Calculated properties

We ran r²SCAN on the (11-20) face of MgLaPt4Al2 (R-3m) (10.7 Å thin film) and found that its average DOS within approximately ±0.2 eV of the Fermi level is 0.393 states/eV per atom.

We ran r2SCAN+SOC on YbAu2Si2 (I4/mmm) (remark: doubtful) and found that its average DOS within approximately ±0.2 eV of the Fermi level is 1.712 states/eV per atom.

When the (10-10) face of TiPdSi (P-62m) (3.7 Å thin film) is calculated with MS-B86bl, the average DOS within approximately ±0.2 eV of the Fermi level is 1.147 states/eV per atom.

We ran HISS on the (110) face of ScAu2Si (Cmcm) (11.1 Å thin film) and found that its average DOS within approximately ±0.2 eV of the Fermi level is 0.335 states/eV per atom.